{"compound": "PtPd2NiGe4", "space_group": "Pm, No. 6", "system": "-4.5% biaxial strain in the (001) plane", "method": "DFT-PBE", "longest Pd–X distance (X = first-shell neighbor) [Å]": 3.080, "lattice strain perpendicular to the (001) planes [%]": 5.876}
{"compound": "ZrN", "space_group": "P63/mmc", "system": "-1% biaxial strain in the (11-20) plane", "method": "WC", "remark": "doubtful", "average electron speed at the Fermi level [10⁵ m/s]": 4.672}
{"compound": "3C-SiC", "space_group": "F-43m, No. 216", "method": "SevenNet-l3i5 (machine-learned potential)", "formation energy per atom [eV per atom]": -0.27, "expt.": "formation enthalpy -65.3 kJ/mol (β, cubic, 298 K)"}
{"compound": "AgAl3", "space_group": "R-3m", "method": "DFT-PBE", "volume per atom [Å³/atom]": 16.8}
{"compound": "ordered Si0.5Ge0.5", "space_group": "P3m1, No. 156", "method": "GFN1-xTB (tight binding)", "volume per atom [Å³/atom]": 23.1}
{"compound": "CoNi3Cu8", "space_group": "Pm-3m, No. 221", "method": "DFT-PBE", "total magnetic moment per atom [μB per atom]": 0.14}
{"compound": "FeO", "space_group": "P42/mmc", "method": "DFT-PBE", "remark": "not the ground state", "crystal density [g/cc]": 5.825, "⟨dNN⟩ [Å]": 1.915, "unit-cell edge length a [Å]": 2.797, "unit-cell edge length c [Å]": 5.234, "minimum nearest-neighbour distance for Fe [Å]": 1.915, "expt.": "FeO (Fm-3m): density 5.99 g/cm³"}
{"compound": "TaNBr", "space_group": "Cmmm", "system": "at 4 GPa", "method": "DFT-PBEsol", "electronic density of states near the Fermi level (within about 0.2 eV) [states/eV per atom]": 0.406}
{"compound": "K2PdF4", "space_group": "I4/mmm, No. 139", "method": "DFT-PBEsol", "volume per atom [Å³/atom]": 16.9}
{"compound": "ScHfH4", "space_group": "R-3m", "method": "DFT-r2SCAN", "electronic density of states near the Fermi level (within about 0.2 eV) [states/eV per atom]": 0.184}
{"compound": "Mn2SnMoO7", "space_group": "Cm, No. 8", "system": "-1% biaxial strain in the (001) plane", "method": "MACE-MPA-0 (machine-learned potential)", "remark": "doubtful: it relaxed to a cell whose proportions differ from the given one's by over 8%", "volume per atom [Å³/atom]": 14.8}
{"compound": "LuMnNi4In2", "space_group": "R-3m, No. 166", "system": "+0.8% biaxial strain in the (0001) plane", "method": "DFT-PBE", "unit-cell edge length a [Å]": 4.437, "unit-cell edge length c [Å]": 21.71, "crystal density [g/cc]": 9.345, "⟨dNN⟩ [Å]": 2.601, "shortest bond length from Ni to its first coordination sphere [Å]": 2.536, "longest Ni–X distance (X = first-shell neighbor) [Å]": 3.082}
{"compound": "Sr4GeBr4", "space_group": "P-43m, No. 215", "method": "DFT-PBEsol", "remark": "doubtful: the gap is so narrow that the bands may be crossed or inverted", "calculated minimum direct band gap [eV]": 0.083}
{"compound": "Ba3ZrHf2O9", "space_group": "Cmmm, No. 65", "method": "DFT-PBE", "formation energy per atom [eV per atom]": -3.38}
{"compound": "AuCoSn2", "space_group": "Pmma", "method": "PET-OMat-S (machine-learned potential)", "minimum optical phonon frequency ω_min at the Γ point (imaginary modes negative) [cm^-1]": 24.20}
{"compound": "KBiO2", "space_group": "R-3m", "system": "at 7.5 GPa", "method": "BLYP", "remark": "doubtful", "directional harmonic mean hole mass ⟨1/mh*⟩⁻¹ [m₀]": 2.196}
{"compound": "ordered Sn0.25Ge0.75S0.5Se0.5", "space_group": "Imm2, No. 44", "method": "MACE-MPA-0 (machine-learned potential)", "remark": "without LO-TO splitting", "ω_max(Γ) [cm^-1]": 275}
{"compound": "InGa2B2N5", "space_group": "I-4m2, No. 119", "method": "LAK", "volume per atom [Å³/atom]": 9.9}
{"compound": "La2Cu2Cr3O10", "space_group": "I4/mmm, No. 139", "method": "PBE+U", "volume per atom [Å³/atom]": 11.5}
{"compound": "AgAu3O2", "space_group": "R-3m", "system": "+1.5% biaxial strain in the (0001) plane, other dimensions held", "method": "TPSS", "calculated minimum direct band gap [eV]": 1.120}
{"compound": "RuP2", "space_group": "Pnnm, No. 58", "system": "on the lattice of RuAs2", "method": "DFT-PBEsol", "θD from elastic constants [K]": 567.3}
{"compound": "ordered Sn0.25Si0.5Ge0.25O2", "space_group": "P1, No. 1", "method": "vdW-DF-C09", "electron band mass [m₀]": 0.62}
{"compound": "Ru3PtNiSi5", "space_group": "P4mm, No. 99", "method": "DFT-PBE", "remark": "doubtful", "electronic density of states near the Fermi level (within about 0.2 eV) [states/eV per atom]": 0.259}
{"compound": "MnAl2TiO6", "space_group": "R3, No. 146", "method": "DFT-PBEsol", "crystal density [g/cc]": 4.393, "⟨dNN⟩ [Å]": 1.894, "unit-cell edge length a [Å]": 4.950, "unit-cell edge length c [Å]": 13.51, "⟨d⟩ from the Al site to its 6 NNs [Å]": 1.921}
{"compound": "L10 NiFe", "space_group": "P4/mmm, No. 123", "method": "DFT-PBE", "minimum optical phonon frequency ω_min at the Γ point (imaginary modes negative) [cm^-1]": 201.1}
{"compound": "Rh2O3(II)-type In2O3", "system": "+1.5% biaxial strain in the (001) plane", "method": "DFT-PBE", "remark": "doubtful", "directional harmonic mean hole mass ⟨1/mh*⟩⁻¹ [m₀]": 2.643}
{"compound": "ordered Sc0.25In0.25Al0.5N", "space_group": "I-4, No. 82", "system": "+2% biaxial strain in the (001) plane, other dimensions held", "method": "LAK", "calculated minimum direct band gap [eV]": 3.223}
{"compound": "Ge2Si3C5", "space_group": "R3m", "method": "DFT (LDA)", "electronic density of states near the Fermi level (within about 0.2 eV) [states/eV per atom]": 0.126}
{"compound": "cubic LaCoO3", "system": "at 3 GPa", "method": "DFT-PBEsol", "calculated energy gap [eV]": 0.00, "expt.": "LaCoO3 (perovskite, R-3c) at ambient pressure: band gap 0.8 eV (approximate value)"}
{"compound": "TiMoC", "space_group": "P3m1, No. 156", "system": "-0.5% uniaxial strain along [0001]", "method": "DFT-PBE", "electronic density of states near the Fermi level (within about 0.2 eV) [states/eV per atom]": 0.634, "average electron speed at the Fermi level [10⁵ m/s]": 2.069, "energy difference ΔE with respect to the unstrained lattice [meV/atom]": 0.485, "stress along the uniaxial loading direction (positive for tension) [GPa]": -1.731}
{"compound": "SrAl2ZrO6", "space_group": "Imm2, No. 44", "system": "at 3 GPa", "method": "CHGNet 0.3.0 (machine-learned potential)", "volume per atom [Å³/atom]": 10.5}
{"compound": "Ge2SbInTe5", "space_group": "P3m1, No. 156", "system": "+2.4% biaxial strain in the (0001) plane, other dimensions held", "method": "r2SCAN+rVV10", "electronic density of states near the Fermi level (within about 0.4 eV) [states/eV per atom]": 0.226, "energy difference ΔE with respect to the unstrained lattice [meV/atom]": 10.40, "mean in-plane stress σ∥ (positive = tensile) [GPa]": 2.289}